First-principles data

According to r2SCAN on HSE06 geometries, a molybdenum dopant on an aluminum site (Mo_Al) in alpha-aluminum(III) oxide (charge +1, spin 1, about C1 symmetry, nucleus: Mo with 6 O at 1.94 to 2.05 Å, part of the defect and with the most spin) has a local spin population from Voronoi analysis of 1.560 electrons. At the r2SCAN on HSE06 geometries level, a rhenium dopant on a silicon site (Re_Si) in 4H-carborundum (P63mc, hexagonal) (4H polytype, charge +1, spin 1, on the quasi-cubic site of Si, about C3v symmetry) shows a net unpaired spin on all carbon atoms combined of 0.30 electrons, a net unpaired spin on all rhenium atoms combined of 1.37 electrons and a net unpaired spin on all silicon atoms combined of 0.33 electrons. At the DD-PBE0 on HSE06 geometries level, a sulfur dopant on an oxygen site next to a sulfur dopant on an oxygen site (S_O–S_O) in baddeleyite-type hafnium(IV) oxide (charge +1, spin 1/2, on the O site with 3 Hf at a mean 2.08 Å and the O site with 3 Hf at a mean 2.08 Å, about C1 symmetry) (remark: this charge is never the stable one) shows a net unpaired spin on all hafnium atoms combined of 0.09 electrons, a net unpaired spin on all oxygen atoms combined of 0.15 electrons and a net unpaired spin on all sulfur atoms combined of 0.76 electrons. At the r2SCAN level, a gold dopant on a zirconium site (Au_Zr) in baddeleyite (zirconium(IV) oxide) (net spin 1 μB at charge -2 and 0 μB at charge -3, in a metastable form at charge -3) (remark: such barriers missed their lab check, and real ones can be far lower) shows a classical barrier to electron trapping by the defect in charge state -2, from configuration-coordinate curves of 0.00 eV and an electron capture barrier from Marcus theory (initial charge state -2) of 0.00 eV.